Q: What does r2SCAN (CP2K, on a learned potential's structure) give for a Σ11(332) Mo grain boundary with S segregated to interstitial site 1?
A: The specific resistance is 1.234 fΩ m².

Q: What does PET-MAD (a learned potential) give for the O–Si⁴⁺–O hop of C around site 62 (∠Si–O–Si = 127° and 123°) in a-SiO₂ with one V_O?
A: The energy change in the hop is 0.468 eV and the migration barrier is 1.40 eV.

Task: estimate the r2SCAN (our DFT code, relaxing) result for the Mo Σ13(134) GB + O_i (site 3).
Answer: segregation energy per defect -1.99 eV, excess volume 0.451 Å and specific resistance 0.9993 fΩ m²

Task: estimate the r2SCAN result for the Ru (101̄4) grain boundary with S at interstitial site 1.
Answer: segregation energy per defect -2.70 eV, excess volume 0.572 Å and specific resistance 0.6163 fΩ m²

Q: What does PET-MAD (a learned potential) give for Sb hopping along Si³⁺-O-Si⁴⁺ at a thick Si(001)/SiO2 interface, model C (across 30: Si-O-Si 167°)?
A: The energy change in the hop is -0.943 eV and the migration barrier is 0.528 eV.

Task: estimate the PET-MAD (a learned potential) result for a Σ5(310) grain boundary in Rh with Cl in hole 1.
Answer: segregation energy per defect -1.08 eV and excess volume 0.988 Å

Q: What does r2SCAN (VASP, relaxed) give for the carbon dopant replacing germanium at site 2 of atomic plane 2 (coordinated by 4 Ge) at the interface between germanium and amorphous Ti₀.₅₀Ge₀.₅₀, sample 1?
A: The segregation energy from the bulk is 0.131 eV, the shift of the electron barrier is -0.120 eV and the volume added by the dopant is -39.7 Å³.

Q: What does PET-MAD (a learned potential) give for Ge hopping along Si²⁺-S(for O)-Si⁴⁺ at a Si(001)/SiO2 interface, model A (across 19: Si-O-Si 144°)?
A: The formation energy relative to the atom in crystalline Si is 3.65 eV and the energy change in the hop is 0.288 eV.